{"formula": "InGaZnO₄ (amorphous)", "case": "In atom (bonded to 5 O; 3.97 Å from the defect) at an O vacancy holding one H (charge +1; as H on metal; the missing O was bonded to 1 In, 1 Ga and 2 Zn; nearest metals Ga at 1.9 Å, In at 2.3 Å, Zn at 2.6 Å, Zn at 3.1 Å and In at 3.6 Å)", "xc": "r2SCAN", "remark": "such values missed their lab check, which had only other elements; a learned potential made the glass; includes a lasting rearrangement of the glass", "C_Q (e²qQ/h) of ¹¹⁵In [MHz]": -153, "EFG asymmetry parameter η": 0.83}
{"formula": "AlN(0001), with OH on three in four of the top Al atoms and H2O on the rest", "case": "band of the Al-O stretch of OH2 bonded to Al (mixed with the motion of the slab's own bonds; 2 modes per cell), 1.0 nm² cell", "xc": "PBEsol", "remark": "not checked against measurements; the slab has an unscreened polarization field", "integrated IR absorption intensity per cell, polarised along the surface normal [km/mol]": 6.6}
{"formula": "an isolated pair of neutral N and La atoms", "case": "lowest electronic state found, classical scattering by the repulsive part of the potential, by centre-of-mass energy", "xc": "scalar-relativistic CCSD(T)", "remark": "not checked against measurements", "momentum-transfer cross section at 100 eV [Å²]": 2.99, "momentum-transfer cross section at 300 eV [Å²]": 1.82, "momentum-transfer cross section at 1000 eV [Å²]": 0.871, "momentum-transfer cross section at 3000 eV [Å²]": 0.394}
{"formula": "nitrogen substituting for oxygen in amorphous indium gallium zinc oxide (In:Ga:Zn = 5:1:3)", "case": "O site, originally CN = 3 with r(O–Zn) = 1.91, 1.99 Å and r(O–In) = 2.25 Å", "xc": "r2SCAN", "remark": "a learned potential made the glass; not checked against measurements, and a related check on crystals missed; a single hole may be bound too weakly; one site in one model", "effective two-electron correlation energy (U_eff) [eV]": -0.13}